When an O atom (bonded to 1 Ga and 2 Zn; 3.22 Å from the defect) at an O vacancy holding one H (charge -1; as H on metal; the missing O was bonded to 1 In, 1 Ga and 1 Zn; nearest metals In at 1.5 Å, Ga at 1.7 Å, Zn at 1.9 Å, Zn at 3.4 Å and Zn at 3.4 Å) in underdense amorphous InGaZnO4 of density 5.24 g/cm³ is calculated with r2SCAN (remark: not checked against measurements; a learned potential made the glass; metals trap two of the electrons, and in HSE06 such forms are almost never as stable as charge +1; without the cell's charged background, about 0.2 eV higher per unit of positive charge; with the core hole its sign may differ), the initial-state O 1s binding-energy shift (relative to its element's mean in the defect-free film) is -0.46 eV and the initial-state O 1s binding-energy shift (relative to the same atom without the defect) is -0.09 eV.